Within r2SCAN, Li3Y2ScS3Te3 in No. 157 is found to have an enthalpy of formation of -1.77 eV/atom. Within M11-L, CdHgZn2Te4 in No. 115 is found to have a theoretical bandgap energy of 1.68 eV. Within PBEsol, Hf3Rh2Cu in No. 123 is found to have a DOS within ~0.4 eV of EF of 0.754 states/eV per atom. Within LDA, GeSiS4 in No. 82 (remark: without LO-TO splitting) is found to have a highest phonon wavenumber at q = 0 (without LO–TO splitting) of 529 cm⁻¹. Within PET-OMat-S (machine-learned potential), ZnIn4As4S in No. 160 is found to have an arithmetic mean of the Voigt and Reuss shear moduli of 24.79 GPa, a VRH-averaged elastic modulus E of 63.68 GPa, an elastic modulus C11 of 85.41 GPa, an elastic modulus C12 of 33.65 GPa, an elastic modulus C13 of 26.74 GPa and an elastic modulus C33 of 97.87 GPa. CdMn2NAs in No. 63 was studied in r2SCAN (remark: doubtful: it relaxed to a cell whose proportions differ from the given one's by over 8%), where its magnetic moment per atom equals 0.00 μ_B/atom. Within r2SCAN, WNi6Zn in No. 123 (+2% biaxial strain in the (001) plane) is found to have a DOS within ~0.2 eV of EF of 0.290 states/eV per atom, an E(ε) − E(0) of 7.814 meV/atom and an average in-plane stress (tensile positive) of 5.284 GPa. Within HSE06+D3, Cd3Ga3Te2SeI3 in P31m is found to have a lowest zone-centre optic mode frequency (negative when imaginary) of 36.41 cm⁻¹. Cs2RbAgF4 in No. 71 was studied in r2SCAN (remark: doubtful: the cell and its end members may not have kept one structure), where its alloy formation enthalpy from the Immm parent compounds Cs3AgF4 and Rb3AgF4 equals 18.35 meV/atom. In experiments on unstrained TiGe2 (Fddd), the band gap is 0 eV (metallic, no gap). TiGe2 in No. 70 (on the lattice of TiSi2) was studied in LDA (VWN), where its theoretical bandgap energy equals 0.00 eV. Within HSE12s, Cu2ZnSnS4 in I-4 (+3% uniaxial strain along [001]) is found to have a theoretical Eg^dir of 1.722 eV, an E(ε) − E(0) of 3.011 meV/atom and a longitudinal stress in uniaxial tension (+) or compression (−) of 1.636 GPa. HgGeS in No. 156 (+1.2% biaxial strain in the (0001) plane) was studied in HSE06, where its theoretical Eg^dir equals 1.800 eV. Within r²SCAN+D3(BJ), HfZrSnSe6 in No. 149 (-1.5% biaxial strain in the (0001) plane, other dimensions held) is found to have an E(ε) − E(0) of 5.105 meV/atom and an average in-plane stress (tensile positive) of -2.147 GPa. Within PBEsol, Zr4B2SbS in P-6m2 (remark: doubtful: the average over energy may be far from the value at the Fermi level itself, and can even change the other way) is found to have a DOS within ~0.2 eV of EF of 0.359 states/eV per atom. Rb2PdO2 in No. 71 was studied in r2SCAN, where its atomic volume equals 18.0 Å³/atom. Within r2SCAN, β1-Cu3Al in No. 225 (-1% biaxial strain in the (111) plane) (remark: without LO-TO splitting) is found to have a highest phonon wavenumber at q = 0 (without LO–TO splitting) of 315 cm⁻¹. Within PBEsol, SrCaPt2Ga in No. 44 is found to have a Debye temperature (elastic) of 239.6 K. Within HSE06, InGa4PAs4 in No. 160 is found to have an atomic volume of 23.5 Å³/atom. Within PET-OMat-S (machine-learned potential), LiAg2SbS4 in No. 82 (-1% uniaxial strain along [110]) is found to have an atomic volume of 23.8 Å³/atom. Within r²SCAN+rVV10, CrRh2 in No. 71 (on the lattice of MoRh2) (remark: doubtful) is found to have a magnetic moment per atom of 0.64 μ_B/atom. NbW3 in Immm was studied in SevenNet-0 (machine-learned potential), where its incompressibility equals 296 GPa. Pt3Ni2Cd in P4/mmm was studied in r2SCAN (remark: doubtful: the result may have an error that comes from the set-up or the analysis), where its lowest zone-centre optic mode frequency (negative when imaginary) equals -60.51 cm⁻¹. Mo2WB2 in No. 127 was studied in PBEsol+SOC, where its DOS within ~0.2 eV of EF equals 0.483 states/eV per atom. Within vdW-DF-cx, defect chalcopyrite CdAl2Te4 is found to have an atomic volume of 32.5 Å³/atom.